Calculated properties

Formula & Case & Theory & Remark & Infrared intensity lost (per cell, as that of one line of the same height) [km/mol] \\
\hline
α-cristobalite SiO2(101) with 4.9 single silanols per nm² & loss peak (mostly the O-H stretch of weakly hydrogen-bonded OH bonded to Si; the higher in wavenumber of 2 such) in the infrared difference spectrum (after less before, reacting groups only, field normal to the surface, 20 cm-1 line width) of the step O-H* + Hf(OEt)4 → O-Hf(OEt)3* + EtOH, 1.6 nm² cell & r2SCAN+rVV10 & not checked against measurements; the product may have lower forms & 8.9 \\